Simulation summary

Q: What does r2SCAN give for an In atom (with a share of the trapped electrons; neighbours O at 2.13, 2.15 and 2.18 Å; nearest metal Ga at 2.95 Å; 4.61 Å from the defect) at interstitial H (charge -1; as a hydroxyl; nearest metals Ga at 2.2 Å, Ga at 2.5 Å, Ga at 2.7 Å, Zn at 2.8 Å and In at 3.0 Å) in amorphous InGaZnO4 (remark: a learned potential made the glass; metals trap two of the electrons, and in HSE06 such forms are almost never as stable as charge +1; includes a lasting rearrangement of the glass)?
A: The defect-induced increase in the s-electron population of the atom's sphere is 0.13.